DFT results

- InGaZnO4 in the amorphous phase, O atom (of a hydroxyl; neighbours Ga at 1.89 Å (which has 4 O), Ga at 1.89 Å (4 O); H at 1.005 Å; 1.0 Å from the defect) at interstitial H (charge +1; as a hydroxyl; nearest metals Ga at 2.4 Å, Zn at 2.6 Å, Ga at 2.6 Å, Ga at 3.1 Å and Zn at 3.1 Å), broadening = 1 eV, energy calibrated to expt. ZnO peak: r²SCAN with half a core hole (remark: such values missed their lab check; a learned potential made the glass) O K-edge XANES onset energy at σ = 0.25 Mb 534.58 eV, intensity-weighted mean energy of the O K-edge absorption (528–548 eV) 540.55 eV, location of the 1st of 2 maxima in the O K-edge absorption cross-section 536.8 eV, energy of the 2nd of 2 peaks in the O K-edge XANES 541.5 eV